First-principles data

Formula & Space group & Theory & Result \\
\hline
rhombohedral NaLaO₂ & R3̄m & r2SCAN+rVV10 & V/N 15.8 A^3/atom \\
monoclinic SnWO₄ & P2₁/c & r2SCAN with independent particles and HSE06's gap & ε_∞ (IPA) 5.40; Abbe number 12.2; polarization-dependent absorption edge shift 0.17 eV; theoretical maximum solar cell efficiency for a film 500 nm thick 2.7 %; absorption coefficient at 589 nm 0.00 per μm \\
Y2NPo & R-3m & r2SCAN+rVV10 & V/N 21.7 A^3/atom \\
Aurivillius-phase SrBi2Ta2O9 & Cmc21 & r2SCAN & electron effective mass for density of states calculations 1.19 m0; minimum directional electron effective mass 0.36 m0; energy separation to the next conduction band at the CBM 0.07 eV; DOS effective mass m_d* for holes 9.14 m0; hole effective mass in the lightest direction 2.90 m0; highest hole effective mass in any crystal direction 6.90 m0 \\
tetragonal Li₂In₃ & P4/m & r2SCAN & integrated solar absorptance A_sol of an optically flat surface 19 %; plasmonic FOM (−Re ε/Im ε) at 532 nm 1.45; optical reflectivity at a wavelength of 532 nm 78 %; visible light transmittance of a film 10 nm thick 21 %; difference in reflectivity between polarization directions at a wavelength of 532 nm 14 points; median-to-maximum ratio of the plasma frequencies along the three principal axes 1 \\
orthorhombic CsAlO₂ & Immm & r2SCAN & crystal density 3.88 g/cc; decomposition energy (negative if stable) 157 meV per atom; crystal binding energy relative to isolated atoms 5.10 eV atom⁻¹ \\
tetragonal Li₂BaBi₂ & I4/mmm & r2SCAN+rVV10 & minimum plasma frequency over polarization directions 1.25 eV; integrated solar absorptance A_sol of an optically flat surface 49 % \\
cubic BiRhS & P2₁3 & r2SCAN+D4 & electron band mass 0.94 m0 \\